At the rev-vdW-DF2 level, SnHf4SSe9 (Cm) shows a volume of 25.0 Å³/atom.
According to r2SCAN, BiSn3Rh6Sr (P-6m2) has a volume of 19.0 Å³/atom.
At the PBEsol+DMFT level, Ni3Zn2Co2 (R3m) shows a largest lasting moment of a d shell in the paramagnet of 1.087 μB, a largest instantaneous moment of a d shell of 1.711 μB and a mass enhancement of the quasiparticles of 2.330.
According to WC, MoN (Pnma) (remark: doubtful: it includes the strain energy of another functional's geometry) has an energy relative to the P63/mmc structure of -4.08 meV/atom.
At the evGW@r²SCAN level, CuCd2GaTe4 (Pmn21) shows a theoretical band gap of 1.32 eV.
At the PBEsol level, GaCe (Cmcm) (ε_biax = -2% in the (001) plane) shows a net magnetic moment of 0.45 μB/atom.
According to SCAN, NaClF6 (R-3m) (remark: doubtful: it includes the strain energy of another functional's geometry) has a formation energy of -1.17 eV/atom.
According to r2SCAN, MoHf7 (I4/mmm) has a density of 13.28 g/cm³, a mean distance to the nearest neighbour of 2.956 Å, a lattice constant a of 4.856 Å, a lattice constant c of 14.27 Å and a mean distance from the Hf site to its first shell of neighbours of 3.165 Å.